Simulation summary

DFT-PBEsol gives Ag1 Cu1 Hg1 S4 Si1 (space group Pc) a computed energy gap of 0.49 eV.
DFT-r2SCAN gives the scandium selenide Sc6Se5 (space group C2/m) a computed energy gap of 0.00 eV.
sX-LDA predicts that the (11-20) surface plane of indium gold antimonide InAu2Sb (space group P-6m2) (film thickness 8.6 Å) has a computed energy gap of 0.00 eV.
r2SCAN+SOC predicts that intermetallic ScZr3Ru4(10-10) (space group R-3m) (film thickness 6.6 Å) has a computed energy gap of 0.00 eV.
r2SCAN+SOC predicts that intermetallic W2Ru5Cu (space group Amm2) has a computed energy gap of 0.00 eV.
CAM-B3LYP predicts that Hf2 S5 Te1 Zr1 (space group P1) has a computed energy gap of 4.02 eV.
HISS gives the (100) surface of BaZnBiSb (space group I4/mmm) (9.1 Å film) a computed energy gap of 0.00 eV.
DFT-r2SCAN gives Cs2SrZn2Se4 (space group C2/m) a computed energy gap of 2.32 eV.